Calculated properties

MoNiAs2 [P63/mmc] (no spin) was studied in r2SCAN meta-GGA, where its volumetric mass density equals 8.34 g cm⁻³, its cohesive energy equals 4.32 eV atom⁻¹ and its Fermi-level density of states equals 0.324 per eV per atom. Within r2SCAN meta-GGA, BeGeN2 [Pca21] is found to have a volumetric mass density of 4.95 g cm⁻³ and a cohesive energy of 5.08 eV atom⁻¹.